DFT results

## tetragonal Ta₂B(101) on trigonal TiSe₂(0001)
r2SCAN+rVV10 results
work of separation per unit area: 2.07 J/m2
closest atomic contact across the interface: 2.49 Å
contact potential: -1.85 eV

## tetragonal SnO₂(100) on trigonal SnSe₂(0001)
r2SCAN+rVV10 results
work of separation per unit area: 0.341 J/m2
closest atomic contact across the interface: 2.98 Å
interface dipole potential: 0.639 eV

## orthorhombic Sn₂S₃(001) on orthorhombic BaSiO₃(001)
r2SCAN+rVV10 results
work of separation per unit area: 0.408 J/m2
closest atomic contact across the interface: 2.13 Å
interface dipole potential: 1.50 eV

## rhombohedral MoS₂(0001) on ε-GaSe(0001)
r2SCAN+rVV10 results
work of separation per unit area: 0.254 J/m2
closest atomic contact across the interface: 3.52 Å
interface dipole potential: 0.0921 eV

## Im-3m Li(100) on Immm Ti3B4(001), fit 2
r2SCAN+rVV10 results
work of separation per unit area: 1.53 J/m2
closest atomic contact across the interface: 2.51 Å
contact potential: -0.779 eV

## Pm-3m VTc(111) on Fm-3m Cu(111)
r2SCAN+rVV10 results
work of separation per unit area: 3.57 J/m2
closest atomic contact across the interface: 2.39 Å
contact potential: -0.685 eV

## orthorhombic ZnGeN₂(010) on tetragonal WO₃(001)
r2SCAN+rVV10 results
work of separation per unit area: 0.742 J/m2
closest atomic contact across the interface: 1.90 Å
interface dipole potential: -0.0174 eV

## W(110) on Al2O3(100) (β-gallia structure)
r2SCAN+rVV10 results
remark: this method failed a lab check: a work of adhesion's change between two substrates
interface separation energy: 0.900 J/m2
adhesion energy W_ad (capped at twice the metal's surface energy): 0.896 J/m2
contact angle (CA): 140 °

## P63/mmc CaIn2P2(0001) on I41/amd LuVO4(100)
r2SCAN+rVV10 results
work of separation per unit area: 0.813 J/m2
closest atomic contact across the interface: 2.12 Å
interface dipole potential: -1.02 eV

## cubic YIr₂(100) on rock-salt CdO(100)
r2SCAN+rVV10 results
remark: this method failed a lab check: work of separation
work of separation per unit area: 2.11 J/m2

## Fm-3m AgCl(100) on Fd-3m Ge(110), fit 2
r2SCAN+rVV10 results
work of separation per unit area: 0.779 J/m2
closest atomic contact across the interface: 2.35 Å
interface dipole potential: 0.269 eV

## monoclinic Bi₂In₄S₉(001) on cubic CeO₂(110)
r2SCAN+rVV10 results
work of separation per unit area: 1.16 J/m2
closest atomic contact across the interface: 2.30 Å
interface dipole potential: 1.89 eV

## tetragonal InGaAs₂(100) [zincblende (110)] on tetragonal LaCuOSe(102)
r2SCAN+rVV10 results
work of separation per unit area: 0.801 J/m2
closest atomic contact across the interface: 2.23 Å
interface dipole potential: 0.936 eV

## hexagonal Hf₂S(101̄2) on orthorhombic Ru₅Si₃(010)
r2SCAN+rVV10 results
work of separation per unit area: 4.54 J/m2
closest atomic contact across the interface: 2.51 Å
contact potential: -0.604 eV

## Fm-3m YN(100) on F-43m InP(110)
r2SCAN+rVV10 results
work of separation per unit area: 0.677 J/m2
closest atomic contact across the interface: 2.34 Å
interface dipole potential: -1.64 eV

## tetragonal BaNb₄O₆(001) on rutile RuO₂(100)
r2SCAN+rVV10 results
work of separation per unit area: 2.13 J/m2
closest atomic contact across the interface: 1.84 Å
contact potential: -2.87 eV

## tetragonal InGaAs₂(100) [zincblende (110)] on tetragonal AlGaAs₂(100) [zincblende (110)]
r2SCAN+rVV10 results
work of separation per unit area: 1.77 J/m2
closest atomic contact across the interface: 2.43 Å
interface dipole potential: 0.117 eV

## cubic NiAl(110) on orthorhombic Ag₃Sn(100)
r2SCAN+rVV10 results
work of separation per unit area: 2.07 J/m2
closest atomic contact across the interface: 2.56 Å
contact potential: 0.338 eV

## cubic Si(110) on tetragonal MgF₂(110)
r2SCAN+rVV10 results
work of separation per unit area: 0.753 J/m2
closest atomic contact across the interface: 1.81 Å
interface dipole potential: 0.504 eV

## I4/mmm Ba4As2O(001) on F-43m ZnS(110)
r2SCAN+rVV10 results
work of separation per unit area: 1.05 J/m2
closest atomic contact across the interface: 2.29 Å
interface dipole potential: -2.00 eV

## tetragonal BaTiO₃(100) on cubic RuS₂(100)
r2SCAN+rVV10 results
work of separation per unit area: 0.942 J/m2
closest atomic contact across the interface: 2.62 Å

## cubic CeO₂(111) on wurtz-kesterite Ag₂ZnSiS₄(010)
r2SCAN+rVV10 results
work of separation per unit area: 0.792 J/m2
closest atomic contact across the interface: 1.94 Å
interface dipole potential: -1.03 eV

## P-62m TaN(10-10) on Pnma Ru4Si3(001)
r2SCAN+rVV10 results
work of separation per unit area: 3.86 J/m2
closest atomic contact across the interface: 2.04 Å

## orthorhombic SrGa₂Te₄(010) on hexagonal WSe₂(0001)
r2SCAN+rVV10 results
work of separation per unit area: 0.308 J/m2
closest atomic contact across the interface: 3.36 Å
interface dipole potential: -0.104 eV

## rhombohedral Pt₂Te₃(0001) on L12 CuAu₃(100)
r2SCAN+rVV10 results
work of separation per unit area: 1.23 J/m2
closest atomic contact across the interface: 2.58 Å
contact potential: -0.355 eV

## α-BiTaO₄(010) on palmierite-type Ba₃V₂O₈(0001)
r2SCAN+rVV10 results
work of separation per unit area: 0.837 J/m2
closest atomic contact across the interface: 2.26 Å
interface dipole potential: 0.680 eV

## tetragonal RbN₃(100) on trigonal CaZn₂P₂(101̄1)
r2SCAN+rVV10 results
work of separation per unit area: 0.463 J/m2
closest atomic contact across the interface: 2.32 Å
interface dipole potential: -1.57 eV

## zinc-blende ZnTe(110) on tetragonal CuGaSe₂(101)
r2SCAN+rVV10 results
work of separation per unit area: 0.494 J/m2
closest atomic contact across the interface: 2.47 Å
interface dipole potential: -0.137 eV

## Ni(001)/rhombohedral oxyfluoride-type YOF(0001) stack
r2SCAN+rVV10 results
remark: this method failed a lab check: a work of adhesion's change between two substrates
interface separation energy: 0.650 J/m2
adhesion energy W_ad (capped at twice the metal's surface energy): 0.653 J/m2
contact angle (CA): 141 °

## orthorhombic BaSiN₂(010) on trigonal Si₃N₄(101̄0)
r2SCAN+rVV10 results
work of separation per unit area: 2.28 J/m2
closest atomic contact across the interface: 1.76 Å
interface dipole potential: -2.92 eV

## orthorhombic BiInO₃(010) on cubic BeS(110)
r2SCAN+rVV10 results
work of separation per unit area: 1.89 J/m2
closest atomic contact across the interface: 1.55 Å
interface dipole potential: -1.21 eV

## P4/nmm BiOBr(001) on Pnma LaLuO3(100)
r2SCAN+rVV10 results
work of separation per unit area: 0.319 J/m2
closest atomic contact across the interface: 2.91 Å
interface dipole potential: 0.0317 eV